First-principles data

RPBE ΔSCF on r2SCAN+rVV10 geometries predicts that a surface Cu atom (bonded to H and 8 Cu; level with the adsorbate-free surface's top heavy atom; one of 4 alike) beside reacted trisilylamine (split into H8NSi3 (on Cu) and H (on Cu)) on bare Cu(100) slab (areal coverage of 0.99 per square nanometer) (remark: its lab check passed, but had no case like this; other products may be lower) has a Cu 2p3/2 core-level binding energy relative to E_F (calibrated against one experimental peak) of 932.65 eV and a Cu 2p3/2 chemical shift referenced to the substrate's own Cu 2p3/2 line of -0.16 eV.

HSE06 ΔSCF on r2SCAN+rVV10 geometries gives a surface Cu atom (bonded to O, and to O of the adsorbate; 0.6 Å below the adsorbate-free surface's top heavy atom) beside intact adsorbed acetylacetone (enol) on bare Cu2O(111) surface (areal coverage of 0.81 per square nanometer) (remark: its lab check passed, but had no case like this; another termination may be more stable; the surface is metastable, as it has a lower form; includes a rearrangement of the slab; its calibration, in a metal, may not carry over; less sure for a transition metal in a compound) a binding energy E_b of the copper 2p3/2 level with respect to the vacuum level of the surface without adsorbates (calibrated to one measured line) of 937.74 eV.